DFT results

Within transition-state theory on rev-vdW-DF2//r2SCAN+rVV10, the reaction Ru(tmm)(CO)3 → C7H5O3Ru* + H* (by C-H scission; Ru(tmm)(CO)3 = tricarbonyl(trimethylenemethane)ruthenium) at a full inhibitor layer of pyridine (bound by pyridine → C5H4N* + ½ H2; 4.7 per nm²) on bare W(110) surface (surface cell area 1.48 nm², p = 10 Pa) (remark: not checked against measurements; assumes that the H is carried off; from a constrained structure, not a true saddle; the inhibitors move aside, over an unknown barrier; the top may be a constrained point on the way into the layer; with estimated vibrations) is found to have a log₁₀ of the net reaction rate per surface site (s⁻¹) at 150 °C, side reactions ignored of -29.4. Within transition-state theory on rev-vdW-DF2//r2SCAN+rVV10, the reaction [C5H7O2]* + Hf(MeCp)2Me2 → Me* + [C5H7O2]Hf(MeCp)2Me* (Hf(MeCp)2Me2 = dimethylbis(methylcyclopentadienyl)hafnium) at a full inhibitor layer of acetylacetone (enol) (bound by Hacac + OH* → C5H7O2* + H2O; 3.3 per nm²) on amorphous HfO2 with 6.7 OH per nm² (1.19 nm² cell, gas at 10 Pa) (remark: not checked against measurements; from a constrained structure, not a true saddle; one patch of a glass that a learned potential made; with estimated vibrations) is found to have an activation energy for reaction out of the adsorbed state from the Arrhenius equation at 250 °C of 2.97 eV, a lg(k/s⁻¹) for the reaction starting from the adsorbed state, 250 °C of -17.3 and a log10 of the reactive sticking coefficient at 250 °C of -30.7. Within r2SCAN+rVV10, the reaction [C5H6O2]H* + CoCp2 → [C5H6O2]Co(C5H5)* + CpH (CoCp2 = bis(cyclopentadienyl)cobalt) at a full inhibitor layer of acetylacetone (enol) (bound by Hacac → C5H7O2* + ½ H2; 2.5 per nm²) on bare Ru(0001) surface (1.57 nm² surface unit cell) is found to have a transition-state Bader charge of the reacting O atom of -1.17 e, a transition-state Bader charge of the reacting H atom of 0.41 e, a transition-state Bader charge of the reacting Co atom of 0.88 e and a transition-state Bader charge of the reacting C atom of -0.18 e. Within RPBE//r2SCAN+rVV10, the reaction MoH(C5H5)2* + H2 → MoH2(C5H5)2* + H* (with that H on an atom that held the fragment) on TiN(111), with a full layer of O in the places of the next N, and H on one O in three, carrying the product of O-H* + MoCp2H2 → O-MoH(C5H5)2* + H2 (0.93 nm² surface unit cell) (remark: not checked against measurements; a product has no bond to the surface, and might desorb; other bonds change too; the precursor's own reaction is doubtful; the reference surface relaxed to a lower form) is found to have a reaction energy from the separated reactants to the adsorbed products, with the surface annealed of -1.93 eV. The reaction [C6H6N]* + TiI4 → I* + [C6H6N]TiI3 at a full inhibitor layer of aniline (bound by aniline → C6H6N* + ½ H2; 5.4 per nm²) on bare Cu(111) surface (1.48 nm² surface unit cell) was studied in optB88-vdW//r2SCAN+rVV10 (remark: not checked against measurements; a lower path may exist; from a constrained structure, not a true saddle), where its ETS − E(separated reactants) equals 5.75 eV and its surface reaction barrier starting from the adsorbed state equals 6.37 eV. The reaction O-H* + Cu(hfac)2 → O-Cu(hfac)* + Hhfac (Cu(hfac)2 = bis(hexafluoroacetylacetonato)copper) at a full inhibitor layer of (dimethylamino)trimethylsilane (bound by SiMe3(NMe2) + H* → SiC3H9* + C2H7N; 2.8 per nm²), less one molecule per cell, on amorphous SiO2 surface bearing 4.1 OH groups per nm² (1.45 nm² surface unit cell) was studied in rev-vdW-DF2//r2SCAN+rVV10 (remark: not checked against measurements; one patch of a glass that a learned potential made; the slab has a lower form), where its E(adsorbed products) − E(separated reactants) equals 0.31 eV and its ΔE_rxn (separated reactants → separated products) equals 0.78 eV. The reaction Si-H* + MoCl5 → Si-Cl* + MoHCl4 at a full inhibitor layer of butanethiol (bound by BuSH + NH2* → C4H9S* + NH3; 3.4 per nm²), less one molecule per cell, on (2×1)-reconstructed Si(100) with each dimer capped by one NH2 and one H (NH2 groups all on the same side of the row) (surface cell area 1.18 nm², p = 10 Pa) was studied in transition-state theory on optB88-vdW//r2SCAN+rVV10 (remark: not checked against measurements; with estimated vibrations), where its log10 of the first-order rate constant for desorption of the gaseous product in s⁻¹ at 400 °C equals 13.1. The reaction Ru(tmm)(CO)3 → Ru(tmm)(CO)2* + CO (Ru(tmm)(CO)3 = tricarbonyl(trimethylenemethane)ruthenium) at a full inhibitor layer of 3-hexyne (bound by hexyne + H* → C6H11*; 2.8 per nm²), less one molecule per cell, on wurtzite CoO(0001) with 5.7 bridging OH per nm² (a model of native cobalt oxide) (surface cell area 1.40 nm², p = 10 Pa) was studied in transition-state theory on HSE06-D3(BJ)//r2SCAN+rVV10 (remark: not checked against measurements; an unconfirmed saddle; with estimated vibrations), where its activation energy for reaction out of the adsorbed state from the Arrhenius equation at 250 °C equals 2.25 eV, its lg(k/s⁻¹) for the reaction starting from the adsorbed state, 250 °C equals -8.6, its log10(k_rev/s⁻¹) at 250 °C equals 2.7 and its log10 of the reactive sticking coefficient at 250 °C equals -20.8. Within transition-state theory on r2SCAN+rVV10, the reaction MoO2Cl2 → MoOCl2* + O* at a full inhibitor layer of aniline (bound by aniline → C6H6N* + ½ H2; 3.9 per nm²) on bare cubic TaN(100), distorted (1.54 nm² cell, gas at 10 Pa) (remark: not checked against measurements; from a constrained structure, not a true saddle; its electronic state is in doubt; other bonds change too; the adsorbed precursor is ionized, so this holds only at about one per cell; the ideal slab's distortion is peculiar to this cell; with estimated vibrations) is found to have an activation energy for reaction out of the adsorbed state from the Arrhenius equation at 400 °C of 0.34 eV, a log10(ν / s⁻¹) of the reaction out of the adsorbed state at 400 °C of 9.9 and a lg(k/s⁻¹) for the reaction starting from the adsorbed state, 400 °C of 7.3. Within r2SCAN+rVV10, the reaction O-H* + MoO2Cl2 → O-MoO2Cl* + HCl at a full inhibitor layer of (dimethylamino)dimethyl(3,3,3-trifluoropropyl)silane (bound by SiMe2(C2H4CF3)(NMe2) + H* → SiC5H10F3* + C2H7N; 1.8 per nm²), less one molecule per cell, on amorphous Al2O3 surface bearing 7.2 OH groups per nm² (1.11 nm² surface unit cell) (remark: one patch of a glass that a learned potential made; the slab has a lower form) is found to have a transition-state Bader charge of the reacting O atom of -1.24 e, a transition-state Bader charge of the reacting H atom of 0.50 e, a transition-state Bader charge of the reacting Mo atom of 2.58 e and a transition-state Bader charge of the reacting Cl atom of -0.55 e. The reaction Ru(cymene)(chd·H)* + H2 → Ru(chd·H)(H2)* + cymene on β-Si3N4(0001) with 6.0 OH and 6.0 NH per nm², carrying the product of O-H* + Ru(cymene)(chd) → O-Ru(cymene)(chd·H)* (1.50 nm² cell) was studied in r2SCAN+rVV10 (remark: not checked against measurements; the slab has a lower form), where its ΔE_rxn (separated reactants → separated products) equals 1.07 eV.